Calculated properties

Calculations on a MIM capacitor stack with an amorphous HfO2 dielectric and TaN(001) electrodes with r²SCAN (remark: one small model of the interface) yield a number of electrons gained by the electrode per unit interface area from Bader analysis of -1.08 per nm².
With LAK, we obtain for an a-Al2O3 dielectric layer contacted on both sides by W(110) (remark: one small model of the interface) a number of electrons gained by the electrode per unit interface area from Bader analysis of -1.08 per nm².
With LAK, we obtain for a stack of amorphous HfO2 between TiN(111) electrodes with 5.2 more O per nm² (remark: one small model of the interface) a number of electrons gained by the electrode per unit interface area from Bader analysis of -10.39 per nm².
With r²SCAN, we obtain for a stack of amorphous Ta2O5 between TiN(001) electrodes (remark: one small model of the interface) a number of electrons gained by the electrode per unit interface area from Bader analysis of -1.48 per nm².
Calculations on a stack of amorphous HfO2 between W(110) electrodes with 6.2 more O per nm² with r²SCAN (remark: one small model of the interface) yield a number of electrons gained by the electrode per unit interface area from Bader analysis of -7.96 per nm².
Calculations on a MIM capacitor stack with an amorphous ZrO2 dielectric and TiN(001) electrodes with r²SCAN (remark: one small model of the interface) yield a number of electrons gained by the electrode per unit interface area from Bader analysis of -1.22 per nm².
With HSE06, we obtain for a stack of monoclinic HfO2(010) between Mo(110) electrodes (remark: one small model of the interface) a number of electrons gained by the electrode per unit interface area from Bader analysis of -1.84 per nm².